Simulation summary

formula  space group  theory  result
monoclinic ordered CdW0.5Mo0.5O4  P2, No. 3  MACE-MPA-0 (machine-learned potential)  Voigt–Reuss–Hill shear modulus 37.33 GPa; Young's modulus E in the Hill approximation 100.4 GPa; VRH Poisson's ratio 0.345; polycrystalline longitudinal sound velocity 4.891 km/s; aggregate shear-wave velocity V_S 2.378 km/s; Debye temperature Θ_D from the average sound velocity 336.1 K
Sn3TeSe3S2  R3  PET-OMAD-S (machine-learned potential)  Voigt–Reuss–Hill shear modulus 15.78 GPa; Young's modulus E in the Hill approximation 39.15 GPa; elastic stiffness constant C11 94.99 GPa; elastic stiffness constant C12 29.12 GPa; elastic stiffness constant C13 11.79 GPa; elastic stiffness constant C33 16.03 GPa